Computed values

- FeSe, 2D slab, -1.6% in-plane biaxial strain: PET-OMat-S (machine-learned potential) (remark: without LO-TO splitting) highest phonon wavenumber at q = 0 (without LO–TO splitting) 330 1/cm
- VZnLa2O6 [No. 123], at the lattice parameters of Nd2ZnVO6: PBEsol degree of spin polarisation around E_F 74.07 %, maximum local spin moment 0.759 μ_B